Computed values

harmonic transition-state theory on RPBE//rev-vdW-DF2 predicts that the dissociation of adsorbed SiH$_2$N(CH$_3$)$_2$ into adsorbed SiHN(CH$_3$)$_2$ and H on Mo/Si-terminated tetragonal MoSi$_2$(110) has a log10 of the forward rate constant in s⁻¹ at 200 °C of 12.5, a log10 of the forward rate constant in s⁻¹ at 300 °C of 12.8, a log10 of the forward rate constant in s⁻¹ at 400 °C of 13.0 and a log10(k$_{rev}$/s⁻¹) at 300 °C, per site at unit coverages of 12.3.
harmonic transition-state theory on r²SCAN+rVV10//rev-vdW-DF2 predicts that the reaction MoF$_5$* + SiH$_3$* → MoF$_4$* + SiH$_3$F* on the Si-terminated Mo$_5$Si$_3$(110) surface (remark: the same calculation in rev-vdW-DF2 missed its lab check on barriers) has a lg(k$_f$/s⁻¹) at 200 °C, site-normalised, unit coverages of -5.5, a lg(k$_f$/s⁻¹) at 300 °C, site-normalised, unit coverages of -2.1, a lg(k$_f$/s⁻¹) at 400 °C, site-normalised, unit coverages of 0.2 and a log10(k$_{rev}$/s⁻¹) at 300 °C, per site at unit coverages of -2.8.
harmonic transition-state theory on r²SCAN+rVV10//rev-vdW-DF2 gives the reaction Ru(CH2CHCHCH2)(PhEt)* + O* → Ru(PhEt)* + CH2CHCHCH2O* on Ru(0001) precovered with 5.0 O per nm² (1.59 nm² cell, PhEt: ethylbenzene) (remark: the same calculation in rev-vdW-DF2 missed its lab check on clean surfaces' barriers; a pose with a barely broken bond is lower; an adsorbed state may be short-lived; the barrier may be far too high, as the path may not begin at the reactant's lowest pose; only an estimate, as no saddle converged; may be too fast, as any rise to the separated fragments isn't counted) a lg(k$_f$/s⁻¹) at 200 °C, site-normalised, unit coverages of -10.6, a lg(k$_f$/s⁻¹) at 300 °C, site-normalised, unit coverages of -6.3 and a lg(k$_f$/s⁻¹) at 400 °C, site-normalised, unit coverages of -3.3.
harmonic transition-state theory on r²SCAN+rVV10//rev-vdW-DF2 predicts that the reaction Ir(EtCp)(chd)* + O* → Ir(cyclo[C(CHCH3)CHCHCHCH])(chd)* + OH* on Ir(111) precovered with 7.4 O per nm² (1.61 nm² cell, chd: 1,3-cyclohexadiene) (remark: the same calculation in rev-vdW-DF2 missed its lab check on clean surfaces' barriers; includes a transfer of charge that depends on the cell, and is probably overstated; an adsorbed state may be short-lived; may be too fast, as any rise to the separated fragments isn't counted) has a lg(k$_f$/s⁻¹) at 200 °C, site-normalised, unit coverages of 3.0, a lg(k$_f$/s⁻¹) at 300 °C, site-normalised, unit coverages of 4.7 and a lg(k$_f$/s⁻¹) at 400 °C, site-normalised, unit coverages of 6.0.
harmonic transition-state theory on RPBE//rev-vdW-DF2 predicts that the reaction Al(CH3)Cl* → Al(CH3)* + Cl* on Al/Cu-terminated η2-CuAl(001) (axes b < c < a) has a log10 of the forward rate constant in s⁻¹ at 200 °C of 7.2, a log10 of the forward rate constant in s⁻¹ at 300 °C of 8.2, a log10 of the forward rate constant in s⁻¹ at 400 °C of 8.8 and a log10(k$_{rev}$/s⁻¹) at 300 °C, per site at unit coverages of 7.0.
harmonic transition-state theory on optB88-vdW//rev-vdW-DF2 predicts that the SiH$_3$SiHSiH$_3$–H bond-breaking step Si$_3$H$_8$* → SiH$_3$SiHSiH$_3$* + H* on Si-terminated TaSi$_2$(10-12) with 7.9 CH$_3$ nm⁻² preadsorbed (cell cross-section 1.53 nm^2) (remark: the same calculation in rev-vdW-DF2 missed its lab check on clean surfaces' barriers; the surface itself rearranges; the layer rearranges into a lower form than its reference; an adsorbed state may be short-lived; it may split as it lands; the layer has a lower arrangement that the search missed; the saddle has no imaginary mode on a rigid slab; counts from the reactant's rearranged layer; the top may be too high, as its layer is in a higher form than the reactant's; the saddle is mainly another motion than the bond's breaking; further bonds break past the saddle) has a log10 of the forward rate constant in s⁻¹ at 200 °C of -10.4, a log10 of the forward rate constant in s⁻¹ at 300 °C of -7.1 and a log10 of the forward rate constant in s⁻¹ at 400 °C of -4.7.
harmonic transition-state theory on RPBE//rev-vdW-DF2 gives the surface reaction TiF$_4$(ad) → TiF$_3$(ad) + F(ad) on the Si termination of C54-TiSi$_2$(111) in the presence of 17.6 preadsorbed H atoms per nm² (cell cross-section 1.36 nm^2) (remark: the surface itself rearranges; the layer has a lower arrangement that the search missed; the layer rearranges into a higher form than its reference, and a lower one may exist; the search may have missed a lower arrangement of the layer; may include a further rebuilding of the surface; may be too fast, as any rise to the separated fragments isn't counted; the reactant is unbound in this method, so this means little) a log10 of the forward rate constant in s⁻¹ at 200 °C of -2.2, a log10 of the forward rate constant in s⁻¹ at 300 °C of 0.1 and a log10 of the forward rate constant in s⁻¹ at 400 °C of 1.7.
harmonic transition-state theory on rev-vdW-DF2 predicts that the reaction Si(CH3)(OC(CH3)(CHC(CH3)(O)))* → acac* + SiCH3* on Pt(111) (acac: acetylacetonate) (remark: this method missed its lab check on barriers) has a log10 of the forward rate constant in s⁻¹ at 200 °C of 3.6, a log10 of the forward rate constant in s⁻¹ at 300 °C of 5.4, a log10 of the forward rate constant in s⁻¹ at 400 °C of 6.7 and a log10(k$_{rev}$/s⁻¹) at 300 °C, per site at unit coverages of 10.4.
harmonic transition-state theory on r²SCAN+rVV10//rev-vdW-DF2 predicts that the reaction AlH3(N(CH3)3)* → AlH2(N(CH3)3)* + H* on Al/Ni-terminated NiAl(110) precovered with 1.2 iPr-dad per nm² (1.64 nm² cell, iPr-dad: 1,4-diisopropyl-1,4-diazabutadiene) (remark: the same calculation in rev-vdW-DF2 missed its lab check on clean surfaces' barriers; may be too fast, as any rise to the separated fragments isn't counted) has a log10 of the forward rate constant in s⁻¹ at 200 °C of 12.8, a log10 of the forward rate constant in s⁻¹ at 300 °C of 12.9, a log10 of the forward rate constant in s⁻¹ at 400 °C of 12.9 and a log10 γ (reaction probability per gas-phase collision with the surface, no blocking by the layer, 300 °C) of 0.0.
harmonic transition-state theory on RPBE//rev-vdW-DF2 gives the reaction W(CH3)* → W* + CH3* on Si-terminated tetragonal WSi2(112) precovered with 14.5 Si per nm² (cell cross-section 1.24 nm^2) (remark: the surface itself rearranges; the search may have missed a lower arrangement of the layer) a log10 of the forward rate constant in s⁻¹ at 200 °C of 3.2, a log10 of the forward rate constant in s⁻¹ at 300 °C of 4.8 and a log10 of the forward rate constant in s⁻¹ at 400 °C of 5.9.
harmonic transition-state theory on RPBE//rev-vdW-DF2 predicts that the elementary step RhCl(PF3)2* → RhCl(PF3)* + PF3* on Rh(111) at an O precoverage of 10.2 nm⁻² (1.57 nm² of surface per periodic cell) (remark: the barrier may be too high, as the path starts above the reactants' lowest state; may be too fast, as any rise to the separated fragments isn't counted) has a log10 of the forward rate constant in s⁻¹ at 200 °C of -4.2, a log10 of the forward rate constant in s⁻¹ at 300 °C of -1.3, a log10 of the forward rate constant in s⁻¹ at 400 °C of 0.7 and a log10 γ (reaction probability per gas-phase collision with the surface, no blocking by the layer, 300 °C) of -19.8.
harmonic transition-state theory on optB88-vdW//rev-vdW-DF2 predicts that the reaction CH2C(CH)N* → CH2CCH* + N* on Al/Cu-terminated θ-CuAl2(101) (remark: the same calculation in rev-vdW-DF2 missed its lab check on barriers; the surface itself rearranges) has a log10 of the forward rate constant in s⁻¹ at 200 °C of 4.8, a log10 of the forward rate constant in s⁻¹ at 300 °C of 6.5, a log10 of the forward rate constant in s⁻¹ at 400 °C of 7.6 and a log10(k$_{rev}$/s⁻¹) at 300 °C, per site at unit coverages of 4.2.
harmonic transition-state theory on rev-vdW-DF2 gives the reaction AlH3(N(CH3)3)* → AlH2(N(CH3)3)* + H* on Al-terminated RuAl(100) precovered with 3.1 (Cp) per nm² (1.61 nm² cell) (remark: this method missed its lab check on clean surfaces' barriers; may be too fast, as any rise to the separated fragments isn't counted) a log10 of the forward rate constant in s⁻¹ at 200 °C of 1.8, a log10 of the forward rate constant in s⁻¹ at 300 °C of 3.9, a log10 of the forward rate constant in s⁻¹ at 400 °C of 5.4 and a log10 γ (reaction probability per gas-phase collision with the surface, no blocking by the layer, 300 °C) of -5.0.
harmonic transition-state theory on RPBE//rev-vdW-DF2 predicts that the reaction MoO2I2* → MoO2I* + I* on Mo(321) precovered with 10.8 H per nm² (1.11 nm² cell) (remark: the layer rearranges into a higher form than its reference, and a lower one may exist; it may split as it lands; may be too fast, as any rise to the separated fragments isn't counted) has a log10 of the forward rate constant in s⁻¹ at 200 °C of 12.4, a log10 of the forward rate constant in s⁻¹ at 300 °C of 12.5 and a log10 of the forward rate constant in s⁻¹ at 400 °C of 12.5.
harmonic transition-state theory on rev-vdW-DF2 predicts that the Hf(NH$_3$)I$_4$* fragmentation step giving HfI$_4$* + NH$_3$* on a HfN(100) slab with an Hf/N mixed termination (remark: this method missed its lab check on barriers; only an estimate, as no saddle converged) has a log10 of the forward rate constant in s⁻¹ at 200 °C of 5.2, a log10 of the forward rate constant in s⁻¹ at 300 °C of 6.8, a log10 of the forward rate constant in s⁻¹ at 400 °C of 8.0 and a log10(k$_{rev}$/s⁻¹) at 300 °C, per site at unit coverages of 5.8.
harmonic transition-state theory on r²SCAN+rVV10//rev-vdW-DF2 gives the reaction NH* + O* → OH* + N* on Sc/Si-terminated ScSi(010) (axes c < a < b) (remark: the same calculation in rev-vdW-DF2 missed its lab check on barriers; a lower minimum lies just before the saddle) a lg(k$_f$/s⁻¹) at 200 °C, site-normalised, unit coverages of 12.3, a lg(k$_f$/s⁻¹) at 300 °C, site-normalised, unit coverages of 12.6 and a lg(k$_f$/s⁻¹) at 400 °C, site-normalised, unit coverages of 12.8.
harmonic transition-state theory on rev-vdW-DF2 predicts that the reaction Ni(CH2CHCH2)(Cp)* → Ni(cyclo[CCHCHCHCH])(CH2CHCH2)* + H* on Ni-terminated δ-Ni2Si(100) (axes b < a < c) precovered with 7.6 H per nm² (cell cross-section 1.05 nm^2) (remark: this method missed its lab check on clean surfaces' barriers; the layer rearranges into a higher form than its reference, and a lower one may exist; an adsorbate's ring lies on the surface, and has nearly left its metal; DFT didn't follow the whole path; may be too fast, as any rise to the separated fragments isn't counted) has a log10 of the forward rate constant in s⁻¹ at 200 °C of 0.9, a log10 of the forward rate constant in s⁻¹ at 300 °C of 3.1 and a log10 of the forward rate constant in s⁻¹ at 400 °C of 4.7.
harmonic transition-state theory on rev-vdW-DF2 gives the SiCl$_3$–H bond-breaking step SiHCl$_3$* → SiCl$_3$* + H* on Si-terminated NbSi$_2$(10-12) with 7.8 CH$_3$ nm⁻² preadsorbed (cell cross-section 1.53 nm^2) (remark: this method missed its lab check on clean surfaces' barriers; the surface itself rearranges; the layer rearranges into a higher form than its reference, and a lower one may exist; may include a further rebuilding of the surface; the saddle is mainly another motion than the bond's breaking; may be too fast, as any rise to the separated fragments isn't counted) a log10 of the forward rate constant in s⁻¹ at 200 °C of 0.4, a log10 of the forward rate constant in s⁻¹ at 300 °C of 2.4, a log10 of the forward rate constant in s⁻¹ at 400 °C of 3.8 and a log10 γ (reaction probability per gas-phase collision with the surface, no blocking by the layer, 300 °C) of -11.1.
harmonic transition-state theory on optB88-vdW//rev-vdW-DF2 gives dissociation of adsorbed SiH$_2$I$_2$ into SiH$_2$I* and I* on the Ni/Si-terminated (111) surface of NiSi at an EtCp precoverage of 1.9 nm⁻² (cell cross-section 1.54 nm^2) (remark: the same calculation in rev-vdW-DF2 missed its lab check on clean surfaces' barriers) a log10 of the forward rate constant in s⁻¹ at 200 °C of 12.2, a log10 of the forward rate constant in s⁻¹ at 300 °C of 12.2, a log10 of the forward rate constant in s⁻¹ at 400 °C of 12.2, a log10(k$_{rev}$/s⁻¹) at 300 °C, per site at unit coverages of -0.9 and a log10 γ (reaction probability per gas-phase collision with the surface, no blocking by the layer, 300 °C) of 0.0.
harmonic transition-state theory on RPBE//rev-vdW-DF2 predicts that the reaction H$_2$O* → OH* + H* on Si-terminated PtSi(011) (axes b < a < c) precovered with 15.8 Si per nm² (cell cross-section 1.58 nm^2) (remark: the surface itself rearranges; the search may have missed a lower arrangement of the layer; the reactant is unbound in this method, so this means little) has a log10 of the forward rate constant in s⁻¹ at 200 °C of 12.2, a log10 of the forward rate constant in s⁻¹ at 300 °C of 12.2 and a log10 of the forward rate constant in s⁻¹ at 400 °C of 12.3.
harmonic transition-state theory on rev-vdW-DF2 gives the dissociation of adsorbed Al(CH$_3$)$_2$Cl into adsorbed Al(CH$_3$)$_2$ and Cl on Al/Sc-terminated Al$_3$Sc(111) with 16.4 preadsorbed Al atoms per nm² (cell cross-section 1.16 nm^2) (remark: this method missed its lab check on clean surfaces' barriers; the surface itself rearranges; an adsorbed state may be short-lived; may be too fast, as any rise to the separated fragments isn't counted) a log10 of the forward rate constant in s⁻¹ at 200 °C of 9.4, a log10 of the forward rate constant in s⁻¹ at 300 °C of 10.0 and a log10 of the forward rate constant in s⁻¹ at 400 °C of 10.4.
harmonic transition-state theory on rev-vdW-DF2 predicts that the reaction Zr(N(CH3)2)3* → Zr(N(CH3)2)2* + N(CH3)2* on Al-terminated D023-ZrAl3(110) (remark: this method missed its lab check on barriers) has a log10 of the forward rate constant in s⁻¹ at 200 °C of 2.6, a log10 of the forward rate constant in s⁻¹ at 300 °C of 4.4, a log10 of the forward rate constant in s⁻¹ at 400 °C of 5.6 and a log10(k$_{rev}$/s⁻¹) at 300 °C, per site at unit coverages of -0.2.
harmonic transition-state theory on RPBE//rev-vdW-DF2 gives the reaction CH3O* → CH3* + O* on Co/Si-terminated CoSi2(110) a log10 of the forward rate constant in s⁻¹ at 200 °C of 3.3, a log10 of the forward rate constant in s⁻¹ at 300 °C of 5.2, a log10 of the forward rate constant in s⁻¹ at 400 °C of 6.6 and a log10(k$_{rev}$/s⁻¹) at 300 °C, per site at unit coverages of -3.2.